Simulation summary

DFT (LDA) predicts that a (010)-oriented surface of monoclinic CdPb₅Se₆ in C2/m (19.1 Å thick layer) has an ionization energy of 4.67 eV.

MS-PBEl gives a (100)-oriented surface of tetragonal MgSO₄ in I-4 (13.1 Å thick layer) an ionization energy of 8.22 eV.

DFT-r2SCAN gives a (001)-oriented surface of orthorhombic FeTlBr₃ in Pnma (22.6 Å thick layer) an ionization energy of 4.96 eV.

r2SCAN+D3(BJ)-ATM predicts that a (010)-oriented surface of barytocalcite CaBaC₂O₆ (7.8 Å thick layer) has an ionization energy of 5.78 eV.

DFT-PBEsol predicts that a (001)-oriented surface of monoclinic In₂O₃ in C2/m (6.6 Å thick layer) has an ionization energy of 6.70 eV. When In2O3 (Ia-3) is measured, the ionisation energy is 8.15 eV.

DFT-HSE06 predicts that the (010) surface of Ge2Sb2SeTe4 in Cm (11.8 Å film) has an ionization energy of 4.93 eV.

sX-LDA gives a (110)-oriented surface of monoclinic Ti₃Ba₂Se₈ in C2/m (13.2 Å thick layer) an ionization energy of 5.10 eV.

DFT (LDA) gives a (110)-oriented surface of tetragonal BiAgF₄ in I4₁md (10.8 Å thick layer) an ionization energy of 6.71 eV.

DFT (LDA) gives a (11-20)-oriented surface of trigonal HgCdBeS₃ in P3m1 (7.8 Å thick layer) an ionization energy of 6.09 eV.

TASK gives a (110)-oriented surface of cubic TlKCl₂ in Fm-3m (5.3 Å thick layer) an ionization energy of 6.04 eV.

DFT-PBEsol gives the (100) surface of SrO2 in Immm (14.7 Å film) an ionization energy of 3.26 eV.

DFT (LDA) predicts that a (11-20) film of ZnAlPS (about 13 Å thick (on the ordered crystal's own axes), with As for the outermost P) has an ionization energy of 5.84 eV.